Simulation summary

DFT (r2SCAN) predicts that MAX-phase GaTi2C has a magnetization M of 0.00 μB/atom.
DFT (r2SCAN) predicts that GdNaGe38Se8S32 (P-1) (remark: the magnetic order is undecided) has a magnetization M of 0.09 μB/atom.
DFT (r2SCAN) predicts that LiAlSi2As4 (P-42c) has a magnetization M of 0.00 μB/atom.
r2SCAN+rVV10 predicts that Co3LaKGe3 (P4/nmm) has a magnetization M of 0.00 μB/atom.
r2SCAN+rVV10 gives Al3CuPN5 (P21) a magnetization M of 0.00 μB/atom.
DFT (r2SCAN) gives Ga5Pd3La2 (Ibam) a magnetization M of 0.00 μB/atom.
DFT (r2SCAN) gives Sc6Pb2N3S2 (R-3m) a magnetization M of 0.00 μB/atom.
DFT (r2SCAN) gives InPd2Lu2 (P4/mbm) a magnetization M of 0.00 μB/atom.
DFT (r2SCAN) gives Zn6IrRu (P-3m1) a magnetization M of 0.00 μB/atom.
r2SCAN+rVV10 gives ZnNi2CoZrScSb3 (P3m1) a magnetization M of 0.00 μB/atom.
DFT (r2SCAN) gives AgNb3 (C2/m) a magnetization M of 0.00 μB/atom.
r2SCAN+rVV10 gives Al8Zn16La5Ba2Na (Pmmm) a magnetization M of 0.00 μB/atom.
DFT (r2SCAN) gives SnTiBO3N (P3) a magnetization M of 0.00 μB/atom.
DFT (r2SCAN) predicts that AlCu3Ho3Si2 (Amm2) (remark: 4f moments left out) has a magnetization M of 0.00 μB/atom.
DFT (r2SCAN) gives Mo3Sn2O8 (R3m) a magnetization M of 0.00 μB/atom.
DFT (r2SCAN) predicts that Hf2SnB3 (P-3m1) has a magnetization M of 0.00 μB/atom.
r2SCAN+rVV10 predicts that Co4Nd4NaKSi4 (P4mm) (remark: 4f moments left out) has a magnetization M of 0.00 μB/atom.
DFT (r2SCAN) gives TiMn4N5 (I4/m) a magnetization M of 0.00 μB/atom.
DFT (r2SCAN) predicts that Nb14O17 (Cmmm) has a magnetization M of 0.00 μB/atom.
r2SCAN+U gives manganese tungsten oxide (C2/m) a magnetization M of 0.00 μB/atom.
DFT (r2SCAN) gives CdPd2HfMg (C2/m) a magnetization M of 0.00 μB/atom.
r2SCAN+rVV10 gives Sn8In3Rh9K2Rb (P-6m2) a magnetization M of 0.00 μB/atom.
r2SCAN+rVV10 gives HgMg2Te3 (Pnnm) a magnetization M of 0.00 μB/atom.
DFT (r2SCAN) gives Cu3S2 (P-421m) (remark: the magnetic order is undecided) a magnetization M of 0.13 μB/atom.